Compound  System  Method  Remark  Bader charge on C [e]  Approximate partial volume of C [Å³]  Maximum host-atom displacement (Ta atom) [Å]
an extra C atom in amorphous Ru50Ta50  in one cell, at the highest saddle of the easiest endless path, with nearby atoms Ta 2.07, Ta 2.12, Ta 2.17, Ta 2.19, Ru 2.20 Å away  DFT-r2SCAN  a learned potential made the glass  -1.68  9.4  0.76